Calculated properties

According to r²SCAN ΔSCF on r²SCAN+rVV10 geometries, a C atom (in C8H21HfN2S; bonded to 3 H and C; one of 4 alike) of the adsorbed product of the step O-Hf(NEt2)3* + H2S → O-Hf(NEt2)2(SH)* + HNEt2 (earlier: Hf(NEt2)4 binds at O-H and loses NEt2 as HNEt2) on α-cristobalite SiO2(101) surface with 4.9 single silanol groups per nm² (θ = 0.61 nm⁻²) (remark: not checked against measurements; the product may have lower forms) has a core-level C 1s binding-energy shift (relative to C bonded to 3 H and C in gaseous Hf(NEt2)4) of -0.15 eV, an initial-state part of the C 1s shift (relative to C bonded to 3 H and C in gaseous Hf(NEt2)4) of 0.22 eV and a final-state (screening) part of the C 1s shift (relative to C bonded to 3 H and C in gaseous Hf(NEt2)4) of -0.37 eV.
According to HSE06 ΔSCF on r²SCAN+rVV10 geometries, a C atom (in C7H20NSi, which has no bond to the surface; bonded to 3 H and Si; C-Si 1.85 Å; one of 2 alike) of reacted SiMe3(NEt2) (turned into C7H20NSi (with H from the slab, with no bond to the surface)) on hydroxylated anatase TiO2(001) at a terminal OH coverage of 4.7 nm⁻² (θ = 0.78 nm⁻²) (remark: not checked against measurements; the real surface's full reconstruction is left out; other products may be lower) has a core-level C 1s binding-energy shift (relative to C bonded to 3 H and Si in gaseous SiMe3(NEt2)) of 0.68 eV.
At the r²SCAN ΔSCF on r²SCAN+rVV10 geometries level, a C atom (bonded to H and 2 C) of intact adsorbed acetylacetone (enol) on In0.5Ga0.5As(110) (clean surface) (θ = 0.69 nm⁻²) (remark: not checked against measurements; the alloy is an ordered stand-in; less sure, as electrons probably drifted into a level that the hole pulls down) shows a C 1s CLS vs. gaseous acetylacetone (C site bonded to H and 2 C) of -0.21 eV and a final-state (screening) part of the C 1s shift (relative to C bonded to H and 2 C in gaseous Hacac) of -1.71 eV.
At the r²SCAN ΔSCF on r²SCAN+rVV10 geometries level, a C atom (bonded to 3 H and Si; one of 3 alike) of intact adsorbed SiMe3(OH) on clean (111) surface of copper (θ = 1.14 nm⁻²) (remark: not checked against measurements; the hole is probably overscreened in this small cell) shows a core-level C 1s binding-energy shift (relative to C bonded to 3 H and Si in gaseous SiMe3(OH), after adding the adsorbate-free surface's work function) of -0.76 eV and a final-state (screening) part of the C 1s shift (relative to C bonded to 3 H and Si in gaseous SiMe3(OH), after adding the adsorbate-free surface's work function) of -1.84 eV.